DFT results

## initially adsorbate-free TiN(100) slab with Cl added at an areal density of 16.8 nm⁻², recoil ejection of TiCl3 from the surface, kick along the outward normal to the group TiCl3 as a whole, which has 3 Ti-Cl bonds to the surface and whose Ti lies 1.69 Å below the highest atom, 0.71 nm² cell at 0 K, one trajectory after a recoil of 2.662 eV
r²SCAN molecular dynamics results
remark: may be off, as the trajectory didn't conserve energy well
rise of the TiCl3 (at 30.45 fs): 0.530 Å
rise of the TiCl3 (at 66.94 fs): 1.01 Å
rise of the TiCl3 (at 131.5 fs): 1.51 Å
rise of the TiCl3 (at 235.36 fs): 2.01 Å
rise of the TiCl3 (at 330.79 fs): 2.50 Å